DFT results

| Compound | Space group | Theory | Hole effective mass in the ab plane [m0] | Effective hole mass along the crystallographic c axis [m0] |
|---|---|---|---|---|
| LiBiC2O6 | R-3 | r2SCAN meta-GGA | 2.3 | 14 |
| SrP | P-62m | r²SCAN+rVV10 | 0.90 | 0.44 |